First-principles data

Crystal  Space group  System  Functional  Remark  Result  observed
cubic SrTiO3  Pm-3m, No. 221  cubic perovskite structure  RPBE  in r2SCAN the structure is unstable, or nearly so, even before it's strained  lattice constant a 3.972 angstrom  a = 3.904 Å (cubic perovskite, 300 K, X-ray diffraction)
otherwise clean Si(001)-2×1  -  reaction Cl* + H* → HCl(g) (recombinative desorption) at facing atoms of two dimer rows (Ge-Cl and Ge-H), 2.36 nm² cell  transition-state theory on HSE06-D3(BJ)//r2SCAN+rVV10  r2SCAN+rVV10 missed its lab check on barriers; a state with two lone dangling bonds may have a lower, spin-polarized form; the products lie above the transition state  log10(k/s⁻¹) at 400 °C 3.0; log10(k/s⁻¹) at 600 °C 5.4; log10(k/s⁻¹) at 800 °C 6.9; log10(k/s⁻¹) at 1000 °C 8.0  -